Computed values

monoclinic Al₈Te₃Se₃S₂ (Pm, No. 6)
functional: LDA
electron effective mass: 0.56 m_0

cubic cadmium oxide (110) (F-43m, No. 216), 5.5 Å thick layer
functional: PBE
conduction band minimum below the vacuum level: 4.75 eV